First-principles data

formula	space group	system	functional	remark	formation energy [eV]
rhombohedral ordered Ge1.5Si1.5N4	R3	neutral Si-site vacancy (V_{Si}), 28-atom cell, from the pure elements	DFT (PBEsol)	-	10.3
orthorhombic ordered Mg0.75Zn0.25O	Pmmm	neutral Mg-site vacancy (V_{Mg}) (site 1 of 2), 32-atom cell, from the pure elements	MACE-MPA-0 (machine-learned potential)	-	6.0
orthorhombic SiC	Amm2	neutral C-site vacancy (V_{C}) (next to 2 C), under +3% of biaxial strain in the (001) plane (on the ordered crystal's own axes), 32-atom cell, Si-rich	DFT (PBE)	doubtful: it includes the strain energy of another functional's geometry	1.9
orthorhombic TaTi3Si4	Pmmm	neutral Si-site vacancy (V_{Si}) (site 1 of 2), 32-atom cell, from the pure elements	DFT (PBEsol)	doubtful: it includes the strain energy of another functional's geometry	2.5
trigonal ordered In0.5Ga0.375Al0.125N	P3m1	neutral native In interstitial (In_{i}), 48-atom cell, from the pure elements	DFT-LDA	doubtful: it includes the strain energy of another functional's geometry	5.1
monoclinic ordered In0.2Ga0.4Al0.4N	Cm	neutral Ga-site vacancy (V_{Ga}) (site 2 of 2), 30-atom cell, from the pure elements	MACE-MPA-0 (machine-learned potential)	-	7.0
rhombohedral ordered Hf0.8Ti0.2C	R-3m	neutral C-site vacancy (V_{C}) (site 2 of 3), 40-atom cell, from the pure elements	PET-MAD-S 1.6 (machine-learned potential)	-	1.5
rhombohedral ordered Ga0.5Al0.5P	R3m	neutral O in an interstitial position (O_{i}), under +4.5% of biaxial strain in the (0001) plane ({111} on the underlying cubic axes), 28-atom cell, from the pure elements	SevenNet-0 (machine-learned potential)	-	-1.6
alpha-Bi2SeO5	-	neutral O-site vacancy (V_{O}) (site 1 of 6), 32-atom cell, from the pure elements	SevenNet-l3i5+D3(BJ) (machine-learned potential)	-	2.3
Sr4SiIBr3	P-43m	neutral Br-on-Si antisite, 36-atom cell, from the pure elements	DFT-LDA	-	-2.7
rhombohedral ScBi2FeO6	R3	neutral Fe antisite on the Bi site (Fe_{Bi}) (site 2 of 2), 30-atom cell, from the pure elements	DFT (PBEsol)	not the ground state	1.7
TiSi2-type RuAl2	-	neutral Al-site vacancy (V_{Al}), 24-atom cell, Al-rich	DFT (PBEsol)	-	3.4
rhombohedral ScIn2AlO6	R3	neutral Al antisite on the Sc site (Al_{Sc}), 40-atom cell, from the pure elements	SevenNet-l3i5+D3(BJ) (machine-learned potential)	-	1.6
orthorhombic Ta2O5	Cmmm	neutral native O interstitial (O_{i}), 28-atom cell, O-rich	DFT (PBEsol)	-	0.5
MgZnO2	Cmmm	neutral Mg interstitial, 32-atom cell, from the pure elements	r2SCAN meta-GGA	doubtful: it includes the strain energy of another functional's geometry	0.9
orthorhombic PtSi	-	neutral Si antisite on the Pt site (Si_{Pt}), 32-atom cell, Pt-rich	SevenNet-0 (machine-learned potential)	-	3.3
monoclinic Sc3In3GaN7	Cm	neutral N-site vacancy (V_{N}) (site 2 of 7), 42-atom cell, from the pure elements	SevenNet-0 (machine-learned potential)	-	1.1
α-NaH2N	-	neutral H-site vacancy (V_{H}), 32-atom cell, from the pure elements	r2SCAN meta-GGA	-	2.3
rhombohedral SnPbSSe	R3m	neutral Sn-site vacancy (V_{Sn}), 28-atom cell, from the pure elements	DFT (PBEsol)	doubtful	1.3
trigonal ordered Cd0.25Zn0.75O	P3m1	neutral Cd-site vacancy (V_{Cd}), 32-atom cell, from the pure elements	PBE+D3(BJ)	doubtful: it includes the strain energy of another functional's geometry	4.6
SiGe	Cm	neutral Si vacancy (site 1 of 6), 36-atom cell, Si-rich	PET-OMat-S (machine-learned potential)	-	2.7
Nb2InC MAX phase	-	neutral native In interstitial (In_{i}), 32-atom cell, from the pure elements	MACE-MPA-0 (machine-learned potential)	-	4.9
rhombohedral ordered Mg0.4Zn0.6O	R3m	neutral Zn-site vacancy (V_{Zn}) (site 1 of 3), 30-atom cell, from the pure elements	PBE+D3	doubtful: it includes the strain energy of another functional's geometry	6.1
monoclinic Hf5ZrC6	C2/m	neutral C-site vacancy (V_{C}) (next to 4 Hf and 2 Zr), 24-atom cell, from the pure elements	optB88-vdW	doubtful: it includes the strain energy of another functional's geometry	1.9
orthorhombic TiMo2Si6	C222	neutral Mo-site vacancy (V_{Mo}), 36-atom cell, from the pure elements	r2SCAN+SOC	doubtful: it includes the strain energy of another functional's geometry	3.6
MgZn3O4	I-42m	neutral O vacancy, 32-atom cell, from the pure elements	DFT (PBE)	-	4.2
rhombohedral In2CN	R-3m	neutral C-site vacancy (V_{C}), 28-atom cell, from the pure elements	SevenNet-l3i5 (machine-learned potential)	-	-4.1
orthorhombic Ti2Ta2NbVC6	Amm2	neutral C-site vacancy (v_{C}) (site 3 of 6), 24-atom cell, from the pure elements	PET-OMat-S (machine-learned potential)	-	0.4
tetragonal Ni3S4	I41/amd	neutral Ni antisite on the S site (Ni_{S}), 28-atom cell, Ni-rich	MACE-MPA-0 (machine-learned potential)	-	1.7
orthorhombic TiTaO4	Cmmm	neutral Ti-site vacancy (V_{Ti}), 24-atom cell, from the pure elements	DFT (PBEsol)	-	3.7
trigonal MoSeS	P-3m1	neutral S antisite on the Mo site (S_{Mo}) (next to 6 Se), 36-atom cell, from the pure elements	DFT-LDA	doubtful: it includes the strain energy of another functional's geometry	4.7
tsumoite (BiTe)	-	neutral Te-site vacancy (V_{Te}) (site 2 of 3), 36-atom cell, Bi-rich	SevenNet-0+D3(BJ) (machine-learned potential)	-	1.1